DFT results

compound & space group & functional & energy spacing of the two uppermost valence bands [eV] \\
\hline
TiNaRb₂OF₅ & #107 & DFT (r2SCAN) & 0.00 \\